Simulation summary

## amorphous Ge38Sb19S43
r2SCAN+rVV10 results
remark: a learned potential made the glass; this method failed its lab check; its conductivities tend to be low
κ_AF at 600 K: 0.212 W/(m·K)

## amorphous Sb30Te38Se32
r2SCAN+rVV10 results
remark: a learned potential made the glass; this method failed its lab check; its conductivities tend to be low
κ_AF at 100 K: 0.146 W/(m·K)
κ_AF at 150 K: 0.153 W/(m·K)
κ_AF at 200 K: 0.155 W/(m·K)
κ_AF at 250 K: 0.156 W/(m·K)
κ_AF at 400 K: 0.158 W/(m·K)
κ_AF at 500 K: 0.158 W/(m·K)